Calculated properties

Compound; Space group; Case; Method; Result
Ba3Sr2CaPd3Ag3; C2; -2% biaxial strain in the (100) plane; DFT-r2SCAN; "longest Ca bond length in the first coordination shell 3.427 angstrom; ε⊥ (normal to the (100) plane) 1.541 %"
Ca2CuO3; Immm; -; DFT-r2SCAN; longest Ca bond length in the first coordination shell 2.497 angstrom
SrCaPd2Al4Si2; C2; -2.4% biaxial strain in the (100) plane; DFT-r2SCAN; "longest Ca bond length in the first coordination shell 3.514 angstrom; ε⊥ (normal to the (100) plane) 2.509 %"
Ca2BiNbO6; C2/m; -2% uniaxial strain along [010]; DFT-HSE06; "longest Ca bond length in the first coordination shell 2.416 angstrom; mean strain normal to the load axis 0.533 %"
CaGa4O7; C2/c; +2.4% uniaxial strain along [100]; DFT-r2SCAN; "longest Ca bond length in the first coordination shell 2.406 angstrom; mean strain normal to the load axis -0.785 %"